Sb substituting for Sn in SrIrZnSn (R3m) (1 in 8) was studied in r2SCAN+rVV10 (remark: doubtful), where its substitution energy E_sub equals -0.31 eV.

Within PBEsol, zirconium substituting for yttrium in YScAl2N4 (R3m, no. 160) (1 in 4) is found to have a substitution energy E_sub of -0.88 eV.